crystal	case	functional	remark	result
gaseous AlH(HCOO)(CH3)	-	ωB97X-D3(BJ)	-	dipole moment μ 1.58 D
a-InGaZnO4 (cooling rate 3 K/ps)	Zn atom (bonded to 4 O; 3.82 Å from the defect) (the higher in coupling of 2 such) at an O vacancy holding two H (charge 0; as two H on metals; the missing O was bonded to 2 In, 1 Ga and 1 Zn; nearest metals Ga at 1.7 Å, Zn at 2.0 Å, In at 2.2 Å, In at 2.6 Å and Zn at 3.3 Å)	LAK on r2SCAN geometries	such values missed their lab check; a learned potential made the glass	⁶⁷Zn NMR quadrupolar coupling parameter C_Q 27.1 MHz
bare RuAl(110)	C atom (in C12H13Ru; bonded to 2 H and 2 C; one of 2 alike) of reacted (benzene)(1,3-cyclohexadiene)ruthenium (split into C12H13Ru (on Al and Ru) and H (on Ru)), coverage 1.00 per nm²	RPBE ΔSCF on r2SCAN+rVV10 geometries	its lab check passed, but had no case like this; other products may be lower; the hole is probably overscreened in this small cell; a charge-transfer final state, so the main line may lie higher	carbon 1s electron binding energy below the Fermi level after calibration against a single experimental peak 285.28 eV
amorphous ternary oxide containing gallium and zinc in a mole ratio of 2 to 1	O vacancy holding one H (charge 0; as H on metal; the missing O was bonded to 3 Ga; nearest metals Ga at 1.7 Å, Ga at 1.7 Å, Ga at 2.0 Å, Ga at 3.3 Å and Zn at 3.4 Å)	r2SCAN	not checked against measurements; a learned potential made the glass; this form is never the stable one in HSE06	second-moment width √M2 of the full In, Ga and H ESR hyperfine envelope 123.7 mT; second-moment width √M2 of the full In, Ga and H ESR hyperfine envelope omitting the nucleus with the largest share of M2 18.8 mT; effective fraction of the ~170-atom cell over which the spin is delocalised (participation ratio) 0.029
hydroxylated m-ZrO2(-111) slab with 4.5 bridge-bonded OH per nm² of surface	O atom (in C6H18N3O3Zr; bonded to H and O; accepting an H bond from O, donating an H bond to O) of the adsorbed product of the step O-Zr(NMe2)3* + O3 → O-Zr(NMe2)2(NMeCH2-OOOH)* (earlier: Zr(NMe2)4 binds at O-H and loses NMe2 as HNMe2), coverage 0.75 per nm²	r2SCAN ΔSCF on r2SCAN+rVV10 geometries	its lab check passed, but had no case like this; the product may have lower forms; less sure, as electrons probably drifted into a level that the hole pulls down	BE(O 1s) relative to E_vac of the surface prior to adsorption (single-line experimental calibration) 538.69 eV; O 1s core-level shift with respect to the substrate line 4.03 eV; final-state relaxation term in BE(O 1s) − BE(substrate O 1s) 0.88 eV
clean (0001) surface of ruthenium	band of the antisymmetric N-H stretch of NH2 bonded to N and Ru (one mode per cell) at the reacting site after the step N2H4 → NHNH2* + H* (N2H4 dissociates at a bond to H), 1.0 nm² cell	r2SCAN+rVV10	the product may have lower forms	mean bond length ⟨r⟩ of the stretching bonds 1.021 Å; longitudinal Cartesian force constant between the bonded atoms 38.3 eV/Å²
SiCH3 adsorbate on a Mo/Si-terminated (110) slab of tetragonal MoSi2	-	r2SCAN+rVV10//rev-vdW-DF2	the same calculation in rev-vdW-DF2 missed its lab check	formation energy relative to CH4(g), SiH4(g) and H2(g) -0.57 eV
amorphous ternary oxide containing gallium and zinc in a mole ratio of 1 to 2	Ga atom (bonded to 4 O at 1.82 to 1.86 Å), defect-free, quenched sample 2	HSE06 on r2SCAN geometries	such values missed their lab check; a learned potential made the glass	nuclear quadrupole coupling constant C_Q of ⁷¹Ga 7.9 MHz
the gas-phase dissociation MoCl5(NCO)⁺ (rearranged) → MoCl4(NCO)⁺ + Cl	-	ωB97M-V//ωB97X-D3(BJ)	not checked against measurements; far from the other functionals	dissociation energy at 0 K 1.47 eV
α-cristobalite SiO2(101) surface with 4.9 single silanols/nm²	etch step (*O)Si(CH3)3 + HF(g) → *OH + SiF(CH3)3(g) (HF breaking the last Si-O back bond), 1.63 nm² cell	HSE06-D3(BJ)//r2SCAN+rVV10	-	calculated electronic band gap of the thin slab prior to the step, with surface states included 6.76 eV; E_HOMO − E_vac of the slab before reaction -7.98 eV; slab LUMO energy vs. vacuum before the reaction step -1.21 eV; calculated HOMO–LUMO gap of the thin slab at the transition state, including surface states 6.16 eV; calculated electronic band gap of the thin slab model at the end of the step, including surface states, with any evolved gas removed 7.76 eV; E_HOMO − E_vac of the slab (after the step, any gaseous product desorbed) -9.21 eV
gas-phase reaction InMe2(OMe) → InMe2 + OMe	-	a collision-limit estimate on CCSD(T)//PBE0-D3(BJ)	not checked against measurements	log₁₀ of the upper-bound high-pressure-limit rate coefficient in s⁻¹ at 200 °C -18.5; log₁₀ of the upper-bound high-pressure-limit rate coefficient in s⁻¹ at 300 °C -12.0; log₁₀ of the upper-bound high-pressure-limit rate coefficient in s⁻¹ at 400 °C -7.4
amorphous Al2O3 with 7.2 OH per nm²	reaction SiMe2(NMe2)2 → SiMe2(NMe2)* + NMe2* (SiMe2(NMe2)2 = bis(dimethylamino)dimethylsilane), 1.11 nm² cell, gas at 10 Pa	transition-state theory on r2SCAN+rVV10	this method missed its lab check on sticking probabilities; a product has no bond to the surface, and might desorb; one patch of a glass that a learned potential made; other bonds change too; the product can fall back, so it assumes a further step that takes 1 s; the saddle covers only part of the step; the slab has a lower form; with estimated vibrations	log10 of the net turnover frequency in s⁻¹ at 150 °C, neglecting competing reactions -9.4; log10 of the net turnover frequency in s⁻¹ at 250 °C, neglecting competing reactions -8.7; log10 of the net turnover frequency in s⁻¹ at 350 °C, neglecting competing reactions -8.1; log10 of the net turnover frequency in s⁻¹ at 450 °C, neglecting competing reactions -8.6